DFT results

zinc-blende GaAs (F-43m), (110) surface, 10.2 Å film
functional: DFT (LDA)
theoretical smallest direct gap: 0.794 eV
experimental value: bulk GaAs (F-43m): band gap 1.43 eV (bulk)